Computed values

Formula	Symmetry	Case	Functional	Remark	Result
a-Al2O3 on a-In3GaZn2O8	-	Al atom (bonded to 3 O at 1.75 to 1.81 Å and 1 In at 2.89 Å; 1.6 Å from the defect's centre; 0.3 Å into the amorphous Al2O3 from the interface) at an O vacancy (charge 0; 0.6 Å into the amorphous In3GaZn2O8 from the interface) in a stack	PBEsol ΔSCF on HSE06 geometries	atoms' shifts narrowly missed their lab check; one small model of the interface; the frozen core made Al's shifts 12% off in test molecules	ΔBE(Al 2p) vs. the interior mean of defect-free amorphous Al2O3 -0.44 eV; initial-state component of the Al 2p binding-energy shift, referenced to the average peak position inside the pristine a-Al2O3 0.49 eV; total minus initial-state Al 2p BE shift, both measured from the mean line inside the amorphous Al2O3 with the defect absent -0.93 eV
Al2O3 on 4H-SiC(0001)	-	Al atom (bonded to 2 O at 1.77 to 1.79 Å, 1 C at 1.97 Å and 1 Al at 2.59 Å; 2.0 Å from the defect's centre; 1.1 Å into the amorphous Al2O3 from the interface at the C face (000-1) of 4H-SiC) at an O vacancy (charge -1; spin moment 1 μB; 1.8 Å into the amorphous Al2O3 from the interface at the C face (000-1) of 4H-SiC) in a stack	r2SCAN ΔSCF on HSE06 geometries	atoms' shifts narrowly missed their lab check; one small model of the interface; the mean of any spin-split line; the frozen core made Al's shifts 12% off in test molecules	Al 2p core-level shift relative to the same atom in the defect-free structure -1.53 eV
Al2SiO5 film on the GaN(0001) substrate	-	Al atom (bonded to 5 O at 1.75 to 1.96 Å; bonded to the added O; 2.8 Å into the amorphous Al2SiO5 from the interface at the Ga face (0001) of GaN) at a Ga dangling bond (backed by three N) with added OH (charge 0; 0.2 Å into the amorphous Al2SiO5 from the interface at the Ga face (0001) of GaN) in a stack	HSE06 ΔSCF	atoms' shifts narrowly missed their lab check; one small model of the interface; the frozen core made Al's shifts 12% off in test molecules	ΔBE(Al 2p) vs. the interior mean of defect-free amorphous Al2SiO5 -0.81 eV
a-Al2O3 on a-InGaZnO4	-	Al atom (bonded to 3 O at 1.68 to 1.74 Å and 1 S at 2.21 Å; bonded to the added S; 2.2 Å into the amorphous Al2O3 from the interface) at an O vacancy with added S (charge 0; 0.3 Å into the amorphous Al2O3 from the interface) in a stack	PBEsol ΔSCF on HSE06 geometries	atoms' shifts narrowly missed their lab check; one small model of the interface; includes a wider rearrangement of the stack; the frozen core made Al's shifts 12% off in test molecules	ΔBE(Al 2p) vs. the interior mean of defect-free amorphous Al2O3 -0.25 eV; initial-state component of the Al 2p binding-energy shift, referenced to the average peak position inside the pristine a-Al2O3 0.00 eV; total minus initial-state Al 2p BE shift, both measured from the mean line inside the amorphous Al2O3 with the defect absent -0.25 eV
a-Al2O3 between molybdenum (110) contacts	-	Al atom (bonded to 4 O at 1.83 to 2.01 Å and 2 Mo at 2.80 to 3.14 Å; 2.4 Å into the amorphous Al2O3 from the electrode's outer plane) in a stack	LAK ΔSCF on r2SCAN geometries	atoms' shifts narrowly missed their lab check; one small model of the interface; the stack has a lower, rebuilt form; the shift's zero is unsure by a few tenths of an eV; the frozen core made Al's shifts 12% off in test molecules	ΔBE(Al 2p) vs. the mean in amorphous Al2O3 at 3–5.5 Å from the metal -1.12 eV
cubic Y2O3	Ia-3	Al on Y's site next to Zr on Y's site, charge +1, on the Y site with 6 O at 2.28 Å and the Y site with 6 O at 2.25 to 2.33 Å, atom: Al with 4 O at 1.81 to 1.91 Å, part of the defect	HSE06 ΔSCF on r2SCAN geometries	such values missed their lab check, which had only other elements	ΔE_B(Al 2p) relative to Al_Y (q = 0) 0.43 eV
a-HfO2 on a-Al2O3	-	Al atom (bonded to 5 O at 1.74 to 2.03 Å; 3.1 Å from the defect's centre; 0.9 Å into the amorphous Al2O3 from the interface) at an O vacancy with added H (charge +1; 0.5 Å into the amorphous HfO2 from the interface) in a stack	HSE06 ΔSCF	atoms' shifts narrowly missed their lab check; one small model of the interface; includes a wider rearrangement of the stack; atoms move off their sites; the frozen core made Al's shifts 12% off in test molecules	Al 2p core-level shift relative to the same atom in the defect-free structure 0.21 eV
low quartz (SiO2)	-	defect pair of an Al substitutional on Si and Cu at an interstitial site, charge 0, atom: Al with 4 O at 1.70 to 1.78 Å, part of the defect	r2SCAN ΔSCF	such values missed their lab check, which had only other elements	ΔE_B(Al 2p) relative to Al_Si (q = -1) 1.44 eV; Al 2p initial-state CLS vs. Al_Si (q = -1) 1.48 eV; final-state component of the Al 2p CLS (vs. Al_Si with q = -1) -0.04 eV
Al2O3 on Si(001)	-	Al atom (bonded to 5 O at 1.79 to 2.05 Å; 2.1 Å from the defect's centre; 2.0 Å into the amorphous Al2O3 from the interface) at an O vacancy (charge +2; 2.8 Å into the amorphous Al2O3 from the interface) in a stack	HSE06 ΔSCF	atoms' shifts narrowly missed their lab check; one small model of the interface; includes a wider rearrangement of the stack; the frozen core made Al's shifts 12% off in test molecules	Al 2p core-level shift relative to the same atom in the defect-free structure 1.30 eV
alpha-Al2O3	#167	defect pair of a Hf substitutional on Al and a Si substitutional on Al, charge -2, atom: Al with 3 O at 1.79 Å, 2.4 Å from the defect	PBEsol ΔSCF on r2SCAN geometries	such values missed their lab check, which had only other elements	Al 2p core-level binding energy shift from the defect-free crystal -1.62 eV
wurtzite AlN	#186	defect pair of an Y substitutional on Al and a N self-interstitial, charge +3, atom: Al with 6 N at 1.82 to 2.33 Å and 1 Al at 2.63 Å, 2.3 Å from the defect	PBEsol ΔSCF on r2SCAN geometries	such values missed their lab check, which had only other elements; an unsure alignment	Al 2p core-level binding energy shift from the defect-free crystal 1.87 eV
a-Al2O3 on a-InGaZn4O7	-	Al atom (bonded to 3 O at 1.72 to 1.82 Å and 1 N at 1.90 Å; bonded to the added N; 0.6 Å into the amorphous InGaZn4O7 from the interface) at an O vacancy with added N (charge -1; 0.9 Å into the amorphous InGaZn4O7 from the interface) in a stack	PBEsol ΔSCF on HSE06 geometries	atoms' shifts narrowly missed their lab check; one small model of the interface; the frozen core made Al's shifts 12% off in test molecules; includes this model's interface dipole	ΔBE(Al 2p) vs. the interior mean of defect-free amorphous Al2O3 -1.07 eV; initial-state component of the Al 2p binding-energy shift, referenced to the average peak position inside the pristine a-Al2O3 -0.74 eV; total minus initial-state Al 2p BE shift, both measured from the mean line inside the amorphous Al2O3 with the defect absent -0.33 eV
c-In2O3	-	defect pair of an Al substitutional on In and a W substitutional on In, charge +3, on the In site with 6 O at 2.13 to 2.23 Å, atom: Al with 5 O at 1.82 to 2.00 Å, part of the defect	r2SCAN ΔSCF	such values missed their lab check, which had only other elements	ΔE_B(Al 2p) relative to Al_In (q = 0) 0.97 eV; Al 2p initial-state CLS vs. Al_In (q = 0) 0.95 eV; final-state component of the Al 2p CLS (vs. Al_In with q = 0) 0.02 eV
TiN(001)/a-Al2O3/TiN(001) stack with 5.2 extra O atoms per nm²	-	Al atom (bonded to 4 O at 1.70 to 1.79 Å; bonded to the added O; 2.8 Å into the amorphous Al2O3 from the electrode's outer plane) at interstitial O (1.7 Å into the amorphous Al2O3 from the electrode's outer plane) in a stack	r2SCAN ΔSCF	atoms' shifts narrowly missed their lab check; one small model of the interface; the stack has a lower, rebuilt form; includes a wider rearrangement of the stack; atoms move off their sites; the shift's zero is unsure by a few tenths of an eV; the frozen core made Al's shifts 12% off in test molecules	Al 2p CLS vs. the mean BE 3–5.5 Å from the metal in defect-free a-Al2O3 -1.04 eV
Al2O3 film on the GaN(0001) substrate	-	Al atom (bonded to 4 O at 1.76 to 1.86 Å; 2.1 Å from the defect's centre; 2.2 Å into the amorphous Al2O3 from the interface at the Ga face (0001) of GaN) at an O vacancy with added 2 H (charge +2; 0.9 Å into the amorphous Al2O3 from the interface at the Ga face (0001) of GaN) in a stack	HSE06 ΔSCF	atoms' shifts narrowly missed their lab check; one small model of the interface; the glass has partly ordered; the frozen core made Al's shifts 12% off in test molecules	Al 2p core-level shift relative to the same atom in the defect-free structure 1.54 eV
cubic AlAs	-	defect pair of a C substitutional on As and a Te substitutional on As, charge 0, atom: Al with 1 C at 1.99 Å, 2 As at 2.50 Å and 1 Te at 2.77 Å, 2.0 Å from the defect	HSE06 ΔSCF on r2SCAN geometries	such values missed their lab check, which had only other elements; one k-point can split like atoms by about 0.3 eV	Al 2p core-level binding energy shift from the defect-free crystal 0.29 eV
diamond-cubic Ge	#227	defect pair of a substitutional Al dopant and a substitutional Bi dopant, at the measured lattice, charge 0, atom: Al with 3 Ge at 2.42 Å and 1 Bi at 2.68 Å, part of the defect	r2SCAN ΔSCF	such values missed their lab check, which had only other elements; one k-point can split like atoms by about 0.3 eV	ΔE_B(Al 2p) relative to Al_Ge (q = -1) 0.46 eV; Al 2p initial-state CLS vs. Al_Ge (q = -1) 0.48 eV; final-state component of the Al 2p CLS (vs. Al_Ge with q = -1) -0.02 eV
A-type La2O3	-	defect pair of an Al substitutional on La and a La monovacancy, charge -3, atom: Al with 4 O at 1.78 to 1.83 Å, part of the defect	PBEsol ΔSCF on r2SCAN geometries	such values missed their lab check, which had only other elements	ΔE_B(Al 2p) relative to Al_La (q = 0) -0.44 eV
a-Al2O3 on a-SiO2	-	Al atom (bonded to 5 O at 1.81 to 2.01 Å; 4.0 Å from the defect's centre; at the interface) at an O vacancy with added 2 H (charge +4; 1.4 Å into the amorphous Al2O3 from the interface) in a stack	r2SCAN ΔSCF on HSE06 geometries	atoms' shifts narrowly missed their lab check; one small model of the interface; includes a wider rearrangement of the stack; an unsure alignment; the passivant doesn't stay bonded at the defect; the frozen core made Al's shifts 12% off in test molecules	Al 2p core-level shift relative to the same atom in the defect-free structure 3.19 eV
Al2O3 on the cation-terminated (001) face of In0.5Ga0.5As	-	Al atom (bonded to 4 O at 1.75 to 1.79 Å; 1.9 Å from the defect's centre; 3.3 Å into the amorphous Al2O3 from the interface) at an O vacancy (charge 0; 1.7 Å into the amorphous Al2O3 from the interface) in a stack	r2SCAN ΔSCF on HSE06 geometries	atoms' shifts narrowly missed their lab check; one small model of the interface; the alloy is an ordered stand-in; includes a wider rearrangement of the stack; its carriers may lie in a trap of the stack's own; the frozen core made Al's shifts 12% off in test molecules	ΔBE(Al 2p) vs. the interior mean of defect-free amorphous Al2O3 0.50 eV